DFT results

- ScCu₂AlO₄ (C2/m, monoclinic), +6.75% shear strain between [010] and [100]: PBEsol mean nearest-neighbour distance 1.884 Å, minimum first-shell distance around Cu 1.848 Å, distance from copper to the furthest atom in its first coordination sphere 1.849 Å
- Sn₂Ge₂SSe₃, 2D sheet, +0.5% biaxial strain in its plane: rev-vdW-DF2 mean nearest-neighbour distance 2.592 Å, out-of-plane distance between the outermost atoms 8.319 Å, minimum first-shell distance around Ge 2.416 Å, distance from germanium to the furthest atom in its first coordination sphere 2.658 Å
- GeIn2S2Te2 (Imm2), on the lattice of GeSb2S2Te2: r²SCAN mean nearest-neighbour distance 2.588 Å, average nearest-neighbor distance at the 6-coordinate In site 2.924 Å
- Mo₃ReS₈, 2D sheet, -1% biaxial strain in its plane: PBE mean nearest-neighbour distance 2.394 Å, out-of-plane distance between the outermost atoms 3.161 Å, minimum first-shell distance around S 2.366 Å, distance from sulfur to the furthest atom in its first coordination sphere 2.445 Å
- W₂MoN₃ (P3m1, trigonal), +2% biaxial strain in the (0001) plane, other dimensions held: PBE mean nearest-neighbour distance 2.012 Å, minimum first-shell distance around Mo 2.000 Å, distance from molybdenum to the furthest atom in its first coordination sphere 2.080 Å
- MnNiP₂S₆ (C2, monoclinic), -3.6% biaxial strain in the (001) plane, other dimensions held: rev-vdW-DF2 mean nearest-neighbour distance 2.109 Å, minimum first-shell distance around S 2.024 Å, distance from sulfur to the furthest atom in its first coordination sphere 2.027 Å
- Na₂Sr₂CS (P6̄, hexagonal), +3% uniaxial strain along [0001], other dimensions held: PBEsol mean nearest-neighbour distance 2.788 Å, minimum first-shell distance around S 2.794 Å, distance from sulfur to the furthest atom in its first coordination sphere 3.178 Å
- Ni₂GeSi (P2₁, monoclinic), -2.4% biaxial strain in the (001) plane, other dimensions held: PBEsol mean nearest-neighbour distance 2.331 Å, minimum first-shell distance around Ni 2.308 Å, distance from nickel to the furthest atom in its first coordination sphere 2.867 Å
- Pt₃Ni₃Sn₂ (P4̄m2, tetragonal), on the lattice of Pt3Ni3Pb2: PBEsol mean nearest-neighbour distance 2.737 Å, average nearest-neighbor distance at the 12-coordinate Sn site 2.775 Å
- BaCd₄La (F4̄3m, cubic), +1.5% uniaxial strain along [001], other dimensions held: PBEsol mean nearest-neighbour distance 3.207 Å, minimum first-shell distance around La 3.574 Å, distance from lanthanum to the furthest atom in its first coordination sphere 3.751 Å
- Hf₃ZrS₈ (C2/m, monoclinic), +3% biaxial strain in the (100) plane, other dimensions held: PBE+D3(BJ) mean nearest-neighbour distance 2.561 Å, minimum first-shell distance around S 2.555 Å, distance from sulfur to the furthest atom in its first coordination sphere 2.582 Å
- SrLa₂P₂Cl₂ (Cc, monoclinic), +1% biaxial strain in the (001) plane, other dimensions held: PBEsol mean nearest-neighbour distance 2.877 Å, minimum first-shell distance around Cl 2.895 Å, distance from chlorine to the furthest atom in its first coordination sphere 3.779 Å
- gold dioxide (AuO₂) (Cmcm, orthorhombic): PBE+D3(BJ) (remark: doubtful) mean nearest-neighbour distance 1.985 Å, a 3.042 Å, b-axis lattice constant 10.73 Å, lattice parameter c 5.118 Å
- Pt₂Ni₂GeSi₃ (Pm, monoclinic), +1.6% biaxial strain in the (001) plane, other dimensions held: PBEsol mean nearest-neighbour distance 2.343 Å, minimum first-shell distance around Ge 2.370 Å, distance from germanium to the furthest atom in its first coordination sphere 2.876 Å
- In₄NP₃ (R3m, rhombohedral), -3% uniaxial strain along [1-100], other dimensions held: PBE mean nearest-neighbour distance 2.401 Å, minimum first-shell distance around P 2.498 Å, distance from phosphorus to the furthest atom in its first coordination sphere 2.563 Å
- FeCoB₂ (Pmc2₁, orthorhombic), +2.4% uniaxial strain along [001], other dimensions held: PBE mean nearest-neighbour distance 1.963 Å, minimum first-shell distance around Co 2.102 Å, distance from cobalt to the furthest atom in its first coordination sphere 2.162 Å
- BaFe2PbO6 (P4/mmm), on the lattice of SrFe2PbO6: PBE mean nearest-neighbour distance 2.088 Å, average nearest-neighbor distance at the 12-coordinate Ba site 2.760 Å
- ZrSiCSn (P3m1, trigonal), on the lattice of GeSiCSn: rev-vdW-DF2 mean nearest-neighbour distance 2.224 Å, mean first-shell distance ⟨R⟩ for the Zr site 3.035 Å
- SbAsF₆ (Pm, monoclinic), +1.8% shear strain between [100] and [010]: PBE+D3(BJ) mean nearest-neighbour distance 1.880 Å, minimum first-shell distance around F 1.784 Å
- Al₃Ta₃N₈ (R3̄m, rhombohedral), on the lattice of Al3V3N8: PBE mean nearest-neighbour distance 1.925 Å, mean first-shell distance ⟨R⟩ for the Ta site 1.954 Å
- Al₆TeSe₃S₂, 2D sheet, on the lattice of Ga6TeSe3S2: PBEsol mean nearest-neighbour distance 2.419 Å, out-of-plane distance between the outermost atoms 4.970 Å, average nearest-neighbor distance at the 4-coordinate Al site 2.479 Å
- Nb₂AsP (Pc, monoclinic), +3% biaxial strain in the (001) plane, other dimensions held: PBEsol mean nearest-neighbour distance 2.576 Å, minimum first-shell distance around As 2.607 Å, distance from arsenic to the furthest atom in its first coordination sphere 2.702 Å
- zinc(II) selenide (ZnSe) (P6₃mc, hexagonal), on the lattice of ZnS: PBEsol mean nearest-neighbour distance 2.321 Å, average nearest-neighbor distance at the 4-coordinate Se site 2.322 Å
- In2Ge2O5 (P-3m1), on the lattice of Sc2Ge2O5: rVV10 mean nearest-neighbour distance 2.246 Å, average nearest-neighbor distance at the 3-coordinate In site 2.080 Å
- CrPdOSe (Pm, monoclinic), +1.6% uniaxial strain along [001], other dimensions held: LDA mean nearest-neighbour distance 2.081 Å, minimum first-shell distance around Pd 2.068 Å, distance from palladium to the furthest atom in its first coordination sphere 2.068 Å
- PbSnSTe (R3m), -1.5% biaxial strain in the (0001) plane, other dimensions held: PBEsol mean nearest-neighbour distance 2.945 Å, minimum first-shell distance around Sn 2.867 Å, distance from tin to the furthest atom in its first coordination sphere 3.094 Å
- TiCrC (R3m, rhombohedral), on the lattice of TiTaC: PBEsol mean nearest-neighbour distance 2.054 Å, average nearest-neighbor distance at the 3-coordinate Cr site 2.005 Å
- Sn2SSe, sheet: PBEsol mean nearest-neighbour distance 2.624 Å, out-of-plane distance between the outermost atoms 2.764 Å, a 4.128 Å, b-axis lattice constant 4.221 Å, average nearest-neighbor distance at the 5-coordinate Sn site 2.893 Å
- TaSi5C6 (P3m1), +3% biaxial strain in the (0001) plane, other dimensions held: PBE mean nearest-neighbour distance 1.945 Å, minimum first-shell distance around Si 1.917 Å, distance from silicon to the furthest atom in its first coordination sphere 1.964 Å
- Tl2Ba2CuO6 (Cmce), -2.4% biaxial strain in the (001) plane, other dimensions held: PBE mean nearest-neighbour distance 2.139 Å, minimum first-shell distance around Tl 2.026 Å, distance from thallium to the furthest atom in its first coordination sphere 2.084 Å
- MnFeNi (P3m1, trigonal), -2.25% uniaxial strain along [0001], other dimensions held: PBEsol mean nearest-neighbour distance 2.352 Å, minimum first-shell distance around Ni 2.427 Å, distance from nickel to the furthest atom in its first coordination sphere 2.444 Å
- Ti2VMoN4 (Cm), +3.6% biaxial strain in the (010) plane, other dimensions held: PBE mean nearest-neighbour distance 2.052 Å, minimum first-shell distance around V 2.024 Å, distance from vanadium to the furthest atom in its first coordination sphere 2.359 Å